Relaxed structures from a DFT study of the etch step SOCl2(g) → Cl (on 1 Ga) + SOCl (on 1 Ga and 1 N) (SOCl2 breaking its S-Cl bond) on bare GaN(10-10)

They can include metastable forms, forms that only their symmetry keeps from distorting, and reference structures, such as a clean host or a free molecule. Many lattices were held, and may come from another functional. Learned potentials proposed many of the starting structures, and made any amorphous part.

A slab (2 Cl, 48 Ga, 48 N, 1 O and 1 S atoms), relaxed in r2SCAN+rVV10 with the first 48 atoms held:
100
Lattice="10.8451 0 0 -4.9375 9.0948 0 0 0 27.5" pbc="T T F"
N 8.517 0.959 6
N 0.464 2.475 6
N 3.256 3.991 6
N 6.048 5.507 6
N -2.005 7.022 6
N 0.787 8.538 6
Ga 1.319 0.9 6.248
Ga 4.111 2.416 6.248
Ga 6.903 3.932 6.249
Ga -1.15 5.448 6.248
Ga 1.642 6.963 6.248
Ga 4.434 8.479 6.248
Ga 6.825 0.746 6.797
Ga -1.228 2.262 6.797
Ga 1.564 3.777 6.797
Ga 4.356 5.293 6.797
Ga -3.697 6.809 6.797
Ga -0.904 8.325 6.797
N 3.105 0.939 6.881
N 5.897 2.455 6.882
N -2.155 3.97 6.882
N 0.637 5.486 6.881
N 3.429 7.002 6.881
N -4.624 8.518 6.881
N 7.118 0.207 8.729
N -0.935 1.723 8.729
N 1.857 3.238 8.729
N 4.649 4.754 8.729
N -3.404 6.27 8.729
N -0.612 7.786 8.729
Ga -0.011 0.02 8.779
Ga 2.781 1.536 8.779
Ga 5.574 3.052 8.779
Ga -2.48 4.567 8.779
Ga 0.313 6.083 8.779
Ga 3.105 7.599 8.779
N 1.699 0.199 9.649
Ga 8.215 1.515 9.622
N 4.491 1.715 9.649
Ga 0.163 3.03 9.622
N 7.283 3.232 9.65
Ga 2.955 4.546 9.622
N -0.77 4.747 9.649
Ga 5.747 6.062 9.622
N 2.023 6.262 9.649
Ga -2.306 7.577 9.622
N 4.815 7.778 9.649
Ga 0.486 9.093 9.622
Ga 1.386 0.77 11.491
N 8.526 0.959 11.486
Ga 4.191 2.277 11.501
N 0.461 2.477 11.477
Ga 6.977 3.791 11.517
N 3.258 3.987 11.475
Ga -1.075 5.3 11.511
N 6.057 5.517 11.493
Ga 1.716 6.827 11.506
N -2.005 7.017 11.475
Ga 4.515 8.335 11.51
N 0.782 8.542 11.484
Ga 6.811 0.776 12.356
N 3.079 0.94 12.402
Ga -1.241 2.308 12.375
N 5.875 2.475 12.413
Ga 1.534 3.825 12.351
N 8.667 4.001 12.409
Ga 4.342 5.324 12.353
N 0.618 5.526 12.397
Ga -3.681 6.833 12.396
N 3.416 7.028 12.398
Ga -0.923 8.322 12.376
N -4.611 8.549 12.422
Ga 2.867 1.576 14.222
N -0.917 1.696 14.246
N 1.882 3.216 14.19
N -0.63 7.769 14.244
N 7.131 0.179 14.257
N 4.667 4.717 14.251
Ga 0.315 6.034 14.343
N -3.363 6.282 14.284
Ga 3.11 7.554 14.329
Ga 5.824 9.066 14.268
Ga 5.594 3.011 14.351
Ga -2.436 4.533 14.355
Ga 5.346 0.113 14.899
Ga 8.143 1.66 14.894
Ga 2.871 4.684 14.877
Ga 5.692 6.178 14.893
Ga 0.14 3.11 15.055
N 7.281 3.234 15.143
N -0.745 4.709 15.126
N 2.016 6.26 15.132
N 4.815 7.75 15.111
N 4.478 1.698 15.161
Ga -2.258 7.534 15.24
N 1.666 0.236 15.272
O 0.924 2.237 16.666
S 1.59 0.885 16.783
Cl -1.811 7.175 17.325
Cl 6.011 8.895 17.786

A slab (2 Cl, 48 Ga, 48 N, 1 O and 1 S atoms), relaxed in r2SCAN+rVV10 with the first 48 atoms held:
100
Lattice="10.8451 0 0 -4.9375 9.0948 0 0 0 27.5" pbc="T T F"
N 8.517 0.959 6
N 0.464 2.475 6
N 3.256 3.991 6
N 6.048 5.507 6
N -2.005 7.022 6
N 0.787 8.538 6
Ga 1.319 0.9 6.248
Ga 4.111 2.416 6.248
Ga 6.903 3.932 6.249
Ga -1.15 5.448 6.248
Ga 1.642 6.963 6.248
Ga 4.434 8.479 6.248
Ga 6.825 0.746 6.797
Ga -1.228 2.262 6.797
Ga 1.564 3.777 6.797
Ga 4.356 5.293 6.797
Ga -3.697 6.809 6.797
Ga -0.904 8.325 6.797
N 3.105 0.939 6.881
N 5.897 2.455 6.882
N -2.155 3.97 6.882
N 0.637 5.486 6.881
N 3.429 7.002 6.881
N -4.624 8.518 6.881
N 7.118 0.207 8.729
N -0.935 1.723 8.729
N 1.857 3.238 8.729
N 4.649 4.754 8.729
N -3.404 6.27 8.729
N -0.612 7.786 8.729
Ga -0.011 0.02 8.779
Ga 2.781 1.536 8.779
Ga 5.574 3.052 8.779
Ga -2.48 4.567 8.779
Ga 0.313 6.083 8.779
Ga 3.105 7.599 8.779
N 1.699 0.199 9.649
Ga 8.215 1.515 9.622
N 4.491 1.715 9.649
Ga 0.163 3.03 9.622
N 7.283 3.232 9.65
Ga 2.955 4.546 9.622
N -0.77 4.747 9.649
Ga 5.747 6.062 9.622
N 2.023 6.262 9.649
Ga -2.306 7.577 9.622
N 4.815 7.778 9.649
Ga 0.486 9.093 9.622
Ga 1.39 0.763 11.502
N 8.513 0.953 11.482
Ga 4.196 2.275 11.503
N 0.466 2.481 11.488
Ga 6.976 3.8 11.513
N 3.261 3.986 11.475
Ga -1.078 5.306 11.504
N 6.042 5.515 11.488
Ga 1.711 6.839 11.487
N -2 7.023 11.478
Ga 4.503 8.333 11.498
N 0.775 8.542 11.481
Ga 6.786 0.788 12.364
N 3.082 0.966 12.393
Ga 9.596 2.295 12.353
N 5.878 2.496 12.408
Ga 1.576 3.802 12.374
N -2.166 3.999 12.406
Ga 4.342 5.292 12.388
N 0.649 5.513 12.396
Ga -3.693 6.832 12.384
N 3.402 7.005 12.407
Ga -0.931 8.352 12.401
N 6.205 8.538 12.4
N 7.137 0.182 14.215
Ga 0.243 6.046 14.228
N -3.387 6.254 14.244
Ga 3.175 7.627 14.244
N -0.615 7.757 14.239
Ga 2.874 1.551 14.285
N 9.924 1.69 14.258
N 1.891 3.245 14.25
Ga 8.372 4.541 14.346
N 4.628 4.738 14.271
Ga 5.851 9.056 14.287
Ga 5.581 3.007 14.359
N 1.736 0.138 14.896
Ga 8.124 1.656 14.888
Ga 0.106 3.162 14.878
Ga 5.693 6.175 14.913
Ga 5.384 0.055 15.068
N 4.517 1.676 15.136
N 7.282 3.235 15.14
N -0.749 4.738 15.113
Ga 2.975 4.511 15.223
N 2.002 6.299 15.215
Ga -2.298 7.558 15.193
N 4.805 7.757 15.159
O 1.082 8.222 16.689
S 1.687 6.817 16.764
Cl 3.136 4.048 17.328
Cl -2.222 7.157 17.31

A slab (2 Cl, 48 Ga, 48 N, 1 O and 1 S atoms), relaxed in r2SCAN+rVV10 with the first 48 atoms held:
100
Lattice="10.8451 0 0 -4.9375 9.0948 0 0 0 27.5" pbc="T T F"
N 8.517 0.959 6
N 0.464 2.475 6
N 3.256 3.991 6
N 6.048 5.507 6
N -2.005 7.022 6
N 0.787 8.538 6
Ga 1.319 0.9 6.248
Ga 4.111 2.416 6.248
Ga 6.903 3.932 6.249
Ga -1.15 5.448 6.248
Ga 1.642 6.963 6.248
Ga 4.434 8.479 6.248
Ga 6.825 0.746 6.797
Ga -1.228 2.262 6.797
Ga 1.564 3.777 6.797
Ga 4.356 5.293 6.797
Ga -3.697 6.809 6.797
Ga -0.904 8.325 6.797
N 3.105 0.939 6.881
N 5.897 2.455 6.882
N -2.155 3.97 6.882
N 0.637 5.486 6.881
N 3.429 7.002 6.881
N -4.624 8.518 6.881
N 7.118 0.207 8.729
N -0.935 1.723 8.729
N 1.857 3.238 8.729
N 4.649 4.754 8.729
N -3.404 6.27 8.729
N -0.612 7.786 8.729
Ga -0.011 0.02 8.779
Ga 2.781 1.536 8.779
Ga 5.574 3.052 8.779
Ga -2.48 4.567 8.779
Ga 0.313 6.083 8.779
Ga 3.105 7.599 8.779
N 1.699 0.199 9.649
Ga 8.215 1.515 9.622
N 4.491 1.715 9.649
Ga 0.163 3.03 9.622
N 7.283 3.232 9.65
Ga 2.955 4.546 9.622
N -0.77 4.747 9.649
Ga 5.747 6.062 9.622
N 2.023 6.262 9.649
Ga -2.306 7.577 9.622
N 4.815 7.778 9.649
Ga 0.486 9.093 9.622
Ga 1.399 0.754 11.513
N 8.518 0.957 11.484
Ga 4.189 2.272 11.512
N 0.466 2.472 11.482
Ga 6.98 3.791 11.512
N 3.258 3.99 11.483
Ga -1.071 5.307 11.51
N 6.052 5.508 11.481
Ga 1.719 6.824 11.51
N -2.003 7.02 11.478
Ga 4.514 8.335 11.513
N 0.785 8.537 11.481
Ga 6.804 0.778 12.353
N 3.091 0.968 12.408
Ga -1.243 2.291 12.355
N 5.884 2.483 12.411
Ga 1.549 3.806 12.353
N -2.166 3.996 12.411
Ga 4.342 5.327 12.352
N 0.625 5.51 12.409
Ga -3.707 6.844 12.363
N 3.414 7.028 12.411
Ga -0.929 8.355 12.363
N -4.639 8.545 12.409
N -3.39 6.252 14.238
N -0.597 7.766 14.235
N 7.134 0.183 14.252
Ga 2.797 1.488 14.347
N -0.915 1.7 14.257
Ga 5.591 3.019 14.346
N 1.871 3.211 14.255
Ga 8.368 4.543 14.328
N 4.666 4.731 14.251
Ga 0.341 6.071 14.325
Ga 3.123 7.569 14.344
Ga -4.911 9.08 14.341
Ga 5.342 0.142 14.886
Ga 8.138 1.662 14.886
Ga 0.089 3.174 14.891
Ga 2.879 4.691 14.887
Ga 5.675 6.212 14.88
Ga -2.358 7.684 14.996
N -0.773 4.764 15.138
N 1.706 0.192 15.157
N 4.489 1.721 15.151
N 7.284 3.239 15.156
N 2.022 6.267 15.158
N 4.813 7.788 15.154
Cl -1.719 6.55 17.158
Cl 6.349 7.982 18.02
O 2.961 0.249 18.319
S -2.535 8.064 18.658
